Calculated properties

When C49 titanium disilicide (-2% equibiaxial strain in (100)) is calculated with PBEsol+DMFT, the largest lasting moment of a d shell in the paramagnet is 0.035 μB, the largest instantaneous moment of a d shell is 1.633 μB and the mass enhancement of the quasiparticles is 1.092.
When hcp Ag (P63/mmc) is calculated with optB88-vdW, the density of states within about 0.4 eV of the Fermi level is 0.285 states/eV per atom.
When sodium aurate (C2/m, #12) is calculated with PBEsol, the lattice constant a is 6.630 Å, the lattice constant b is 3.017 Å, the lattice constant c is 6.147 Å, the density is 7.786 g/cm³, the mean distance to the nearest neighbour is 2.106 Å and the β of the conventional cell is 119.1 °.
We ran r2SCAN on In2Ga2NSb3 (P3m1, #156) (cell parameters taken from In2Al2NSb3) (remark: without LO-TO splitting) and found that its highest zone-center phonon frequency is 504 cm-1.